Within HISS, a regular Si-Ge bond near the interface of SiO2 on Ge(001) (0.2 Å into the amorphous SiO2 from interface 2, total charge 0, reaction: Si-Ge + HF → Si-F + H-Ge) (remark: one path at one site in one model; an end point may not be fully relaxed; not checked against measurements) is found to have an E_FS − E(site⁰) − E(HF, gas) of -0.49 eV.